Computed values

Q: What does vdW-DF-cx give for L12 NbIr3?
A: The density of states within about 0.4 eV of the Fermi energy is 0.460 states/eV per atom.

Task: estimate the DFT-r2SCAN result for tetragonal In1 Mg1 Zr2 in I4/mmm.
Answer: lattice constant a 4.427 Å and c lattice constant 8.911 Å

Q: What does DFT-HSE06 give for the (11-20) hexagonal Hg1 Sn1 Yb1 surface in P6_3mc (film thickness 4.8 Å) (remark: doubtful: it includes the strain energy of another functional's geometry)?
A: The γ_surf is 0.8 J m-2.

Task: estimate the SCAN+rVV10 result for orthorhombic CsO4I in Pnma.
Answer: calculated smallest direct gap 3.320 eV

Task: estimate the DFT-HSE06 result for tetragonal Nb6 Ta1 in I4/mmm.
Answer: calculated E_gap 0.0 eV

Q: What does DFT-PBEsol give for the (100) monoclinic Ge2 Sn1 surface in C2/m (H-capped slab of thickness 6.3 Å)?
A: The calculated smallest direct gap is 0.812 eV.

Task: estimate the r²SCAN+rVV10 result for Ag2InSnTe4 in I-42m.
Answer: density of states within about 0.4 eV of the Fermi energy 0.263 states/eV per atom

Q: What does DFT-PBEsol give for S_{O} (6-fold site) in orthorhombic La2CoO4 in Cmce (substitution level 1/16) (remark: doubtful: two programs disagree under PBEsol)?
A: The ΔE_sub is 3.6 eV.